First-principles data

SiCl4/Ag(111), clean surface, 0.87 intact molecules per nm² by rev-vdW-DF2 (remark: the same calculation in r2SCAN+rVV10 missed its lab check; at best metastable, as a reacted form is lower in r2SCAN+rVV10) → E_ads (negative for stable adsorption) -0.37 eV
N2O adsorbed on Rh(111) already carrying 6.0 Cl adatoms per square nanometre, periodic surface cell of 1.01 square nanometres by rev-vdW-DF2 (remark: this method missed its lab check on clean surfaces) → adsorption energy (negative values indicate binding) -0.52 eV, change in adsorption energy relative to the clean surface (positive = weaker binding) 0.08 eV
NF3 adsorbed on hydroxylated α-Al2O3(0001), with 15.3 bridging OH per nm², coverage 0.73 per nm², intact by HSE06-D3//r²SCAN+rVV10 (remark: not checked against measurements) → E_ads (negative for stable adsorption) -0.18 eV
benzene adsorbed on amorphous SiO2 with 4.1 Si-CH3 per nm², 0.69 intact molecules per nm² by HSE06-D3//r²SCAN+rVV10 (remark: not checked against measurements; one small patch, and a learned potential made the glass) → E_ads (negative for stable adsorption) -0.71 eV
GaMe3 adsorbed on amorphous Si3N4 with 4.3 NH2 and 4.3 NH per nm², 0.86 intact molecules per nm² by HSE06-D3//r²SCAN+rVV10 (remark: not checked against measurements; one small patch, and a learned potential made the glass; the surface is metastable, as it has a lower form) → E_ads (negative for stable adsorption) -1.38 eV
PF3 on Al-precovered (7.4 nm⁻²), Al-terminated RuAl(100), periodic surface cell of 1.07 square nanometres by rev-vdW-DF2 (remark: this method missed its lab check on clean surfaces) → adsorption energy (negative values indicate binding) -0.63 eV
Mo(CO)6 adsorbed on bare monoclinic WO3(001), coverage 0.92 per nm², intact by rev-vdW-DF2//r²SCAN+rVV10 (remark: not checked against measurements) → E_ads (negative for stable adsorption) -0.63 eV
CH2CHCHO adsorbate on Ru(0001) by rev-vdW-DF2 (remark: this method missed its lab check) → adsorption energy (negative values indicate binding) -2.44 eV, formation energy E_f with respect to gaseous CH4, H2O and H2 2.15 eV
surface-bound CH3C(CH2)NH2 on silicon-terminated CoSi2(111) by RPBE//rev-vdW-DF2 (remark: the same calculation in rev-vdW-DF2 missed its lab check) → adsorption energy (negative values indicate binding) -0.36 eV, formation energy E_f with respect to gaseous CH4, NH3 and H2 3.28 eV
MeOH adsorbed on fluorinated rutile SnO2(110), with 4.7 terminal F and 4.7 bridging F per nm², coverage 0.78 per nm², intact by rev-vdW-DF2//r²SCAN+rVV10 (remark: not checked against measurements; depends on the slab's thickness) → E_ads (negative for stable adsorption) -0.68 eV
atomic N adsorbed on Si(111), with one CH3 on each top Si atom, surface coverage 0.87 /nm² by HSE06-D3//r²SCAN+rVV10 (remark: not checked against measurements; a bond of the surface opens) → E_ads (negative for stable adsorption) -3.72 eV, adsorption energy referenced to half a gas-phase N2 molecule 1.19 eV
Hf(NMe2)4 adsorbed on hydroxylated monoclinic HfO2(-111), with 2.3 terminal OH, 2.3 bridging OH and 2.3 H2O per nm², 0.76 intact molecules per nm² by RPA+rSE@PBEsol//r²SCAN+rVV10 (remark: not checked against measurements; at best metastable, as a reacted form is lower in r2SCAN+rVV10; a bond of the surface opens) → E_ads (negative for stable adsorption) -1.80 eV
surface-bound Ta(CH3)3Cl2 on aluminum-terminated Al3Ta(110) by RPBE//rev-vdW-DF2 (remark: the same calculation in rev-vdW-DF2 missed its lab check; an adsorbed state has a lower form, perhaps behind a barrier) → adsorption energy (negative values indicate binding) 0.19 eV, formation energy taking Ta(s), CH4(g), HCl(g) and H2(g) as the reference states 1.25 eV
Ni(CO)4 adsorbed on the mixed aluminum/nickel-terminated (110) face of NiAl already covered with 4.3 C2H5 species per square nanometer, periodic surface cell of 0.94 square nanometres by optB88-vdW//rev-vdW-DF2 (remark: the same calculation in rev-vdW-DF2 missed its lab check on clean surfaces) → adsorption energy (negative values indicate binding) -0.31 eV
O3 adsorbed on GaN(0001), with OH on three in four of the top Ga atoms and H2O on the rest, coverage 0.95 per nm², intact by rev-vdW-DF2//r²SCAN+rVV10 (remark: not checked against measurements; the slab has an unscreened polarization field; the surface is metastable, as it has a lower form) → E_ads (negative for stable adsorption) -0.27 eV
SiMe3(NMe2) adsorbed on a free monolayer of MoS2, with one top S in 16 missing, coverage 0.72 per nm², intact by ωB97M-V//r²SCAN+rVV10 (remark: not checked against measurements) → E_ads (negative for stable adsorption) -0.73 eV
AsH3 on Mo(110) with one threefold-hollow O per two surface Mo atoms in a (2×1) arrangement, 0.89 intact molecules per nm² by rev-vdW-DF2 (remark: not checked against measurements; at best metastable, as a reacted form is lower in r2SCAN+rVV10) → E_ads (negative for stable adsorption) -0.79 eV
CF2-adsorbed hydroxylated anatase TiO2 (001) surface, 4.7 terminal OH groups/nm², 0.78 intact molecules per nm² by rev-vdW-DF2//r²SCAN+rVV10 (remark: not checked against measurements; the gap nearly closes, so it's sensitive to the cell and method; the real surface's reconstruction is left out; a bond of the surface opens) → E_ads (negative for stable adsorption) -1.47 eV
CO adsorbate on dimerized Si0.5Ge0.5(100), 2×1 reconstruction, every dimer atom carrying exactly one H, 0.82 intact molecules per nm² by rev-vdW-DF2//r²SCAN+rVV10 (remark: not checked against measurements; one random arrangement of the alloy; at best metastable, as a reacted form is lower in r2SCAN+rVV10) → E_ads (negative for stable adsorption) -0.14 eV
HNMe2 adsorbed on hydroxylated β-Ga2O3(010), with 5.8 terminal OH and 5.8 bridging OH per nm², 0.73 intact molecules per nm² by RPBE-D3//r²SCAN+rVV10 (remark: not checked against measurements) → E_ads (negative for stable adsorption) -1.10 eV
CH3I adsorbed on Ir(111) by optB88-vdW//rev-vdW-DF2 (remark: the same calculation in rev-vdW-DF2 missed its lab check) → adsorption energy (negative values indicate binding) -1.06 eV, formation energy E_f with respect to gaseous CH4, HI and H2 -0.43 eV
Al(CH3)2Cl adsorbed on Al-terminated θ-CuAl2(001) precovered with 2.2 acac per nm², 1.83 nm² cell, acac: acetylacetonate by RPBE//rev-vdW-DF2 (remark: the same calculation in rev-vdW-DF2 missed its lab check on clean surfaces; the surface itself rearranges; the layer has a lower arrangement that the search missed) → adsorption energy (negative values indicate binding) 0.12 eV
hexafluoroacetylacetone (enol) adsorbed on bare TiN(100), 0.86 intact molecules per nm² by vdW-DF2 (remark: the same calculation in r2SCAN+rVV10 missed its lab check; at best metastable, as a reacted form is lower in r2SCAN+rVV10) → E_ads (negative for stable adsorption) -2.59 eV
CH3CH2CH3 adsorbed on Al-terminated Al3Ti(110) by rev-vdW-DF2 (remark: this method missed its lab check) → adsorption energy (negative values indicate binding) -0.27 eV, reaction energy of formation from gaseous CH4 and gaseous H2 1.06 eV
MoOI2 adsorbed on the Si-terminated (10-11) surface of hexagonal MoSi2 by r²SCAN+rVV10//rev-vdW-DF2 (remark: the same calculation in rev-vdW-DF2 missed its lab check) → adsorption energy (negative values indicate binding) -4.70 eV, formation energy taking Mo(s), HI(g), H2O(g) and H2(g) as the reference states -3.90 eV
tricarbonyl(1,3-cyclohexadiene)ruthenium adsorbed on 4H-SiC(0001), with one OH on each top Si atom, 1.02 intact molecules per nm² by ωB97M-V//r²SCAN+rVV10 (remark: not checked against measurements; an idealized termination) → E_ads (negative for stable adsorption) -0.66 eV
SiI3N(C(CH3)(NCH3))(CH3) adsorbed on Ni/Si-terminated NiSi(111) by optB88-vdW//rev-vdW-DF2 (remark: the same calculation in rev-vdW-DF2 missed its lab check; a lower, chelated state may have been missed; some starts fell apart, so it may be short-lived) → adsorption energy (negative values indicate binding) -1.34 eV, formation energy relative to CH4(g), NH3(g), SiH4(g), HI(g) and H2(g) 0.35 eV
AlMe2Cl adsorbed on hydroxylated tetragonal SrTiO3(001), SrO-ended, with 3.3 OH that bridge two Sr and 3.3 lattice OH per nm², coverage 0.83 per nm², intact by ωB97M-V//r²SCAN+rVV10 (remark: not checked against measurements; partly dissociated, with a bond stretched by over 18%; the real surface's reconstruction is left out; counts from the monomer, though the vapour can be largely dimers; the surface is metastable, as it has a lower form) → E_ads (negative for stable adsorption) -3.22 eV
CHF3 on OH-terminated hexagonal La2O3(0001) with 10.0 OH per square nanometre, 0.83 intact molecules per nm² by RPBE-D3//r²SCAN+rVV10 (remark: not checked against measurements; one of several forms of this termination; the surface is metastable, as it has a lower form) → E_ads (negative for stable adsorption) -0.32 eV
atomic O adsorbed on fluorinated monoclinic ZrO2(001), with 7.5 bridging F per nm², surface coverage 0.93 /nm² by HSE06-D3//r²SCAN+rVV10 (remark: not checked against measurements) → E_ads (negative for stable adsorption) -1.85 eV, adsorption energy referenced to half a gas-phase O2 molecule 0.86 eV
SiBrI3/t-WSi2(112) (Si-terminated) by rev-vdW-DF2 (remark: this method missed its lab check; an adsorbate has partly split; some starts fell apart, so it may be short-lived) → adsorption energy (negative values indicate binding) -2.13 eV, formation energy referenced to gas-phase HBr, SiH4, HI and H2 -4.87 eV
surface-bound MoOCl4 on silicon-terminated Mo5Si3(110) by optB88-vdW//rev-vdW-DF2 (remark: the same calculation in rev-vdW-DF2 missed its lab check) → adsorption energy (negative values indicate binding) -3.39 eV, formation energy taking Mo(s), HCl(g), H2O(g) and H2(g) as the reference states -4.54 eV